First-principles data

formula, space group, method, bulk modulus [GPa]
YNiZnSi₂, "I4̄m2, no. 119", PBEsol, 129
W₄VC₅, "P6̄m2, no. 187", PET-OMat-S (machine-learned potential), 358